At the r2SCAN ΔSCF on r2SCAN+rVV10 geometries level, a C atom (bonded to 3 H and Si; one of 3 alike) of intact adsorbed SiMe3(NMe2) on TiSi2(001) (Strukturbericht C54, clean surface) (coverage 0.64 per nm²) (remark: not checked against measurements; the thin slab distorts; the surface is metastable, as it has a lower form; a bond of the surface opens; the hole is probably overscreened in this small cell; a charge-transfer final state, so the main line may lie higher) shows a core-level C 1s binding-energy shift (relative to C bonded to 3 H and Si in gaseous SiMe3(NMe2), after adding the adsorbate-free surface's work function) of -0.33 eV.

At the RPBE ΔSCF on r2SCAN+rVV10 geometries level, a C atom (bonded to H, N and C, and to Ru of the surface; one of 2 alike) of intact adsorbed imidazole on clean (0001) surface of ruthenium (coverage 0.99 per nm²) (remark: not checked against measurements) shows a core-level C 1s binding-energy shift (relative to C bonded to H, C and N in gaseous imidazole, a mean over 2 such atoms, after adding the adsorbate-free surface's work function) of -1.18 eV.

At the r2SCAN ΔSCF on r2SCAN+rVV10 geometries level, a C atom (in C8H24GeO2SbSi2; bonded to 3 H and O; one of 2 alike) of the adsorbed product of the step O-Ge(OMe)3* + Sb(SiMe3)3 → O-Ge(OMe)2(Sb(SiMe3)2)* + SiMe3(OMe) (earlier: Ge(OMe)4 binds at O-H and loses OMe as MeOH) on α-cristobalite SiO2(101) with 4.9 single silanols per nm² (coverage 0.61 per nm²) (remark: not checked against measurements; the product may have lower forms; less sure, as electrons probably drifted into a level that the hole pulls down) shows a core-level C 1s binding-energy shift (relative to C bonded to 3 H and O in gaseous Ge(OMe)4) of -0.28 eV and a final-state (screening) part of the C 1s shift (relative to C bonded to 3 H and O in gaseous Ge(OMe)4) of -1.01 eV.

According to r2SCAN ΔSCF on r2SCAN+rVV10 geometries, a C atom (bonded to O, and to O and Zn of the surface) of intact adsorbed CO on hydroxylated wurtzite ZnO(0001), with 5.6 bridging OH per nm² (coverage 0.92 per nm²) (remark: not checked against measurements; the slab has an unscreened polarization field; a bond of the surface opens) has a core-level C 1s binding-energy shift (relative to C bonded to O in gaseous CO) of -6.35 eV, an initial-state part of the C 1s shift (relative to C bonded to O in gaseous CO) of -1.60 eV and a final-state (screening) part of the C 1s shift (relative to C bonded to O in gaseous CO) of -4.75 eV.

According to PBEsol ΔSCF on r2SCAN+rVV10 geometries, a C atom (bonded to 3 H and Si; C-Si 1.87 Å) of intact adsorbed SiMe3(NMe2) on clean Si(111) 2×2, adatom/rest-atom reconstructed (coverage 0.65 per nm²) (remark: not checked against measurements; the real surface's full reconstruction is left out) has a core-level C 1s binding-energy shift (relative to C bonded to 3 H and Si in gaseous SiMe3(NMe2), 1.88 Å from its heavy neighbour) of 0.87 eV.

According to HSE06 ΔSCF on r2SCAN+rVV10 geometries, a C atom (bonded to O, and to Zr of the surface) of intact adsorbed CO on hydroxylated monoclinic ZrO2(-111) surface (4.5 bridging OH/nm²) (coverage 0.75 per nm²) (remark: not checked against measurements; less sure, as electrons probably drifted into a level that the hole pulls down) has a core-level C 1s binding-energy shift (relative to C bonded to O in gaseous CO) of -2.50 eV.

According to r2SCAN ΔSCF on r2SCAN+rVV10 geometries, a C atom (in a molecule with no bond to the surface; bonded to H and 2 N; C-N 1.33 to 1.35 Å) of intact adsorbed 1,2,4-triazole on hydroxylated α-Al2O3(0001), with 15.3 bridging OH per nm² (coverage 0.73 per nm²) (remark: not checked against measurements) has a core-level C 1s binding-energy shift (relative to C bonded to H and 2 N in gaseous triazole, 1.32 and 1.36 Å from its heavy neighbours) of -1.28 eV, an initial-state part of the C 1s shift (relative to C bonded to H and 2 N in gaseous triazole, 1.32 and 1.36 Å from its heavy neighbours) of -0.35 eV and a final-state (screening) part of the C 1s shift (relative to C bonded to H and 2 N in gaseous triazole, 1.32 and 1.36 Å from its heavy neighbours) of -0.93 eV.

According to RPBE ΔSCF on r2SCAN+rVV10 geometries, a C atom (in C4H10N; bonded to 3 H and C; one of 3 alike) of the adsorbed product of the step SiH2(NHtBu)2 → SiH2(NHtBu)* + NHtBu* on clean TiN(100) (coverage 0.86 per nm²) (remark: not checked against measurements; the program warned about the relaxation's electronic state; the product may have lower forms; the hole is probably overscreened in this small cell) has a core-level C 1s binding-energy shift (relative to C bonded to 3 H and C in gaseous SiH2(NHtBu)2, after adding the adsorbate-free surface's work function) of -1.64 eV.

At the r2SCAN ΔSCF on r2SCAN+rVV10 geometries level, a C atom (bonded to H and 2 C, and to Cu of the surface; one of 3 alike) of intact adsorbed (1,3-cyclohexadiene)(methylcyclopentadienyl)iridium on clean (111) surface of copper (coverage 0.67 per nm²) (remark: not checked against measurements; partly dissociated, with a bond stretched by over 18%) shows a core-level C 1s binding-energy shift (relative to C bonded to H, 2 C and Ir in gaseous Ir(MeCp)(chd), a mean over 3 such atoms, after adding the adsorbate-free surface's work function) of -1.30 eV, an initial-state part of the C 1s shift (relative to C bonded to H, 2 C and Ir in gaseous Ir(MeCp)(chd), a mean over 3 such atoms, after adding the adsorbate-free surface's work function) of 1.16 eV and a final-state (screening) part of the C 1s shift (relative to C bonded to H, 2 C and Ir in gaseous Ir(MeCp)(chd), a mean over 3 such atoms, after adding the adsorbate-free surface's work function) of -2.46 eV.

According to PBEsol ΔSCF on r2SCAN+rVV10 geometries, a C atom (bonded to 3 H and S) of intact adsorbed MeSH on pristine p(2×2)-reconstructed Ge(100) with buckled dimers (coverage 0.78 per nm²) (remark: not checked against measurements; less sure, as electrons probably drifted into a level that the hole pulls down) has a core-level C 1s binding-energy shift (relative to C bonded to 3 H and S in gaseous MeSH) of -1.22 eV.

According to HSE06 ΔSCF on r2SCAN+rVV10 geometries, a C atom (bonded to O and 2 C) of intact adsorbed hexafluoroacetylacetone (enol) on clean AlN(10-10) (coverage 1.08 per nm²) (remark: not checked against measurements; at best metastable, as a reacted form is lower; less sure, as electrons probably drifted into a level that the hole pulls down) has a core-level C 1s binding-energy shift (relative to C bonded to O and 2 C in gaseous Hhfac, 1.23, 1.43 and 1.54 Å from its heavy neighbours) of -2.82 eV.

At the PBEsol ΔSCF on r2SCAN+rVV10 geometries level, a C atom (bonded to 3 H and O) of intact adsorbed MeOH on clean (11-20) surface of the 4H polytype of SiC (coverage 0.93 per nm²) (remark: not checked against measurements; at best metastable, as a reacted form is lower; less sure, as electrons probably drifted into a level that the hole pulls down) shows a core-level C 1s binding-energy shift (relative to C bonded to 3 H and O in gaseous MeOH) of -0.42 eV.

According to r2SCAN ΔSCF on r2SCAN+rVV10 geometries, a C atom (in CH3; bonded to 3 H, and to 3 W of the surface) of reacted SiMe3(NHSiMe3) (split into C5H16NSi2 (on W) and CH3 (on W)) on clean (110) surface of tungsten (coverage 0.88 per nm²) (remark: not checked against measurements; other products may be lower) has a core-level C 1s binding-energy shift (relative to C bonded to 3 H and Si in gaseous SiMe3(NHSiMe3), after adding the adsorbate-free surface's work function) of -0.27 eV.

At the r2SCAN ΔSCF on r2SCAN+rVV10 geometries level, a C atom (in C2H6HfN; bonded to 3 H and N; one of 2 alike) of the adsorbed product of the step O-H* + (O)2Hf(NMe2)2* → (O)3Hf(NMe2)* + HNMe2 (earlier: Hf(NMe2)4 binds at O-H and loses NMe2 as HNMe2, then the grafted group loses NMe2 as HNMe2 to another O-H) on OH-terminated m-HfO2(-111) (terminal OH: 2.3 nm⁻², bridging OH: 2.3 nm⁻²) (coverage 0.76 per nm²) (remark: not checked against measurements; the product may have lower forms) shows a core-level C 1s binding-energy shift (relative to C bonded to 3 H and N in gaseous Hf(NMe2)4, a mean over 8 such atoms) of -0.46 eV, an initial-state part of the C 1s shift (relative to C bonded to 3 H and N in gaseous Hf(NMe2)4, a mean over 8 such atoms) of 0.16 eV and a final-state (screening) part of the C 1s shift (relative to C bonded to 3 H and N in gaseous Hf(NMe2)4, a mean over 8 such atoms) of -0.62 eV.

At the PBEsol ΔSCF on r2SCAN+rVV10 geometries level, a C atom (in C11H13Hf; bonded to H, 2 C and Hf; one of 9 alike) of reacted HfCp2Me2 (split into C11H13Hf (on Mo) and CH3 (on Mo)) on clean (110) surface of molybdenum (coverage 0.89 per nm²) (remark: not checked against measurements; other products may be lower) shows a core-level C 1s binding-energy shift (relative to C bonded to H, 2 C and Hf in gaseous HfCp2Me2, after adding the adsorbate-free surface's work function) of -0.71 eV.

At the RPBE ΔSCF on r2SCAN+rVV10 geometries level, a C atom (bonded to H, 2 C and Ru; one of 3 alike) of intact adsorbed (2,4-dimethylpentadienyl)(ethylcyclopentadienyl)ruthenium on clean RuAl(110) (coverage 1.00 per nm²) (remark: not checked against measurements; partly dissociated, with a bond stretched by over 18%) shows a core-level C 1s binding-energy shift (relative to C bonded to H, 2 C and Ru in gaseous Ru(EtCp)(dmpd), a mean over 3 such atoms, after adding the adsorbate-free surface's work function) of -0.59 eV.